| Compound | System | Theory | Remark | lg of the substrate-to-substrate uptake rate ratio, Cu(111) divided by SiOCH, T = 150 °C | lg of the substrate-to-substrate uptake rate ratio, Cu(111) divided by SiOCH, T = 250 °C |
|---|---|---|---|---|---|
| bare Cu(111) versus methylated amorphous SiO2 (a model of SiOCH), with 2.8 Si-CH3 and 1.4 OH per nm² | initial uptake of bis(cyclopentadienyl)cobalt after the inhibitor butanethiol (100 Pa; a full layer wherever it stays), precursor at 10 Pa | transition-state theory on r2SCAN+rVV10 (no better than guessing on published processes) | this method missed its lab check on sticking probabilities; first steps on ideal surfaces, not a film's selectivity; one patch of a glass that a learned potential made; the slab may have a lower form; this approach missed its lab check on selectivity; uptake on Cu(111) is rough | -30.2 | -24.4 |